Ir<sub>4</sub>Ni (Immm) was studied in hybrid DFT (HSE06), where its enthalpy of formation equals 0.06 eV/atom.